Computed values

Sc₄P₃Te (P6₃/mmc, hexagonal) / r²SCAN / reflectivity for light of wavelength 450 nm 41 % / reflectivity for light of wavelength 550 nm 37 % / reflectivity for light of wavelength 633 nm 36 % / reflectivity for light of wavelength 650 nm 35 %
Ca4CuZn3 (Pmm2) / r²SCAN / reflectivity for light of wavelength 450 nm 62 % / reflectivity for light of wavelength 550 nm 69 % / reflectivity for light of wavelength 633 nm 73 % / reflectivity for light of wavelength 650 nm 75 %
tetragonal Mo2B (I4/mcm) / r²SCAN / reflectivity for light of wavelength 450 nm 52 % / reflectivity for light of wavelength 550 nm 56 % / reflectivity for light of wavelength 633 nm 55 % / reflectivity for light of wavelength 650 nm 55 %
Mg₆In₅Sb (P2/m, monoclinic) / r²SCAN / reflectivity for light of wavelength 450 nm 79 % / reflectivity for light of wavelength 550 nm 78 % / reflectivity for light of wavelength 633 nm 75 % / reflectivity for light of wavelength 650 nm 74 %
La₂Pt₅B (I4mm, tetragonal) / r²SCAN / reflectivity for light of wavelength 450 nm 43 % / reflectivity for light of wavelength 550 nm 54 % / reflectivity for light of wavelength 633 nm 54 % / reflectivity for light of wavelength 650 nm 54 %
MgAu₂Bi (P4/mmm, tetragonal) / r²SCAN / reflectivity for light of wavelength 450 nm 65 % / reflectivity for light of wavelength 550 nm 65 % / reflectivity for light of wavelength 633 nm 69 % / reflectivity for light of wavelength 650 nm 69 %
PdAsTe (P2₁3, cubic) / r²SCAN / reflectivity for light of wavelength 450 nm 58 % / reflectivity for light of wavelength 550 nm 49 % / reflectivity for light of wavelength 633 nm 52 % / reflectivity for light of wavelength 650 nm 52 %
K₄P₃ (Cmcm, orthorhombic) / r2SCAN+rVV10 / reflectivity for light of wavelength 450 nm 24 % / reflectivity for light of wavelength 550 nm 16 % / reflectivity for light of wavelength 633 nm 21 % / reflectivity for light of wavelength 650 nm 22 %
Sr₂Au₃Zn₆ (P6̄2m, hexagonal) / r²SCAN / reflectivity for light of wavelength 450 nm 66 % / reflectivity for light of wavelength 550 nm 74 % / reflectivity for light of wavelength 633 nm 74 % / reflectivity for light of wavelength 650 nm 74 %
Pd₈In₂Ga (Immm, orthorhombic) / r²SCAN / reflectivity for light of wavelength 450 nm 55 % / reflectivity for light of wavelength 550 nm 60 % / reflectivity for light of wavelength 633 nm 64 % / reflectivity for light of wavelength 650 nm 64 %
CaPd₇Ge₂ (I4/mmm, tetragonal) / r²SCAN / reflectivity for light of wavelength 450 nm 50 % / reflectivity for light of wavelength 550 nm 58 % / reflectivity for light of wavelength 633 nm 59 % / reflectivity for light of wavelength 650 nm 59 %
LaAg₃ (Pmmn, orthorhombic) / r²SCAN / reflectivity for light of wavelength 450 nm 48 % / reflectivity for light of wavelength 550 nm 58 % / reflectivity for light of wavelength 633 nm 63 % / reflectivity for light of wavelength 650 nm 65 %
WRh2Pt (Amm2) / r²SCAN / reflectivity for light of wavelength 450 nm 66 % / reflectivity for light of wavelength 550 nm 61 % / reflectivity for light of wavelength 633 nm 62 % / reflectivity for light of wavelength 650 nm 62 %
MgPd₆Sb (P4/mmm, tetragonal) / r²SCAN / reflectivity for light of wavelength 450 nm 58 % / reflectivity for light of wavelength 550 nm 62 % / reflectivity for light of wavelength 633 nm 64 % / reflectivity for light of wavelength 650 nm 64 %
Co₂GeP (P2₁/c, monoclinic) / r²SCAN / reflectivity for light of wavelength 450 nm 43 % / reflectivity for light of wavelength 550 nm 49 % / reflectivity for light of wavelength 633 nm 54 % / reflectivity for light of wavelength 650 nm 55 %
LaSc₃Ag₄ (P4/mmm, tetragonal) / r²SCAN / reflectivity for light of wavelength 450 nm 42 % / reflectivity for light of wavelength 550 nm 40 % / reflectivity for light of wavelength 633 nm 53 % / reflectivity for light of wavelength 650 nm 54 %
Ag₄TeS (Imma, orthorhombic) / r²SCAN / reflectivity for light of wavelength 450 nm 27 % / reflectivity for light of wavelength 550 nm 27 % / reflectivity for light of wavelength 633 nm 32 % / reflectivity for light of wavelength 650 nm 33 %
CaYNi8C2 (P6/mmm) / r²SCAN / reflectivity for light of wavelength 450 nm 53 % / reflectivity for light of wavelength 550 nm 56 % / reflectivity for light of wavelength 633 nm 57 % / reflectivity for light of wavelength 650 nm 57 %
Tl₂GeAs₂Te₆ (P3̄, trigonal) / r2SCAN+rVV10 / reflectivity for light of wavelength 450 nm 47 % / reflectivity for light of wavelength 550 nm 41 % / reflectivity for light of wavelength 633 nm 41 % / reflectivity for light of wavelength 650 nm 41 %
Sc₄PS₃ (Cmmm, orthorhombic) / r²SCAN / reflectivity for light of wavelength 450 nm 16 % / reflectivity for light of wavelength 550 nm 14 % / reflectivity for light of wavelength 633 nm 46 % / reflectivity for light of wavelength 650 nm 54 %
Y₂FeAuC (P4/mmm, tetragonal) / r²SCAN / reflectivity for light of wavelength 450 nm 48 % / reflectivity for light of wavelength 550 nm 51 % / reflectivity for light of wavelength 633 nm 47 % / reflectivity for light of wavelength 650 nm 46 %
Y₂Si (Cmcm, orthorhombic) / r²SCAN / reflectivity for light of wavelength 450 nm 48 % / reflectivity for light of wavelength 550 nm 55 % / reflectivity for light of wavelength 633 nm 48 % / reflectivity for light of wavelength 650 nm 46 %
MgNb₂Rh₃ (P4/mmm, tetragonal) / r²SCAN / reflectivity for light of wavelength 450 nm 53 % / reflectivity for light of wavelength 550 nm 61 % / reflectivity for light of wavelength 633 nm 63 % / reflectivity for light of wavelength 650 nm 62 %
Ca₂Ga₃Al₅ (P4̄m2, tetragonal) / r²SCAN / reflectivity for light of wavelength 450 nm 64 % / reflectivity for light of wavelength 550 nm 60 % / reflectivity for light of wavelength 633 nm 60 % / reflectivity for light of wavelength 650 nm 59 %